Sc2Rh5GaB2 [P4/mbm], neutral B-on-Ga antisite, 40-atom cell
functional: r²SCAN
mean outward shift of the defect site's first shell of neighbours: -0.092 Å
largest shift of a host atom: 0.095 Å

MoPt4Si6V [Pm], neutral vacant Si site (Va_{Si}) (site 1 of 6), supercell of 24 atoms
functional: r²SCAN
mean outward shift of the defect site's first shell of neighbours: -0.010 Å
largest shift of a host atom: 0.272 Å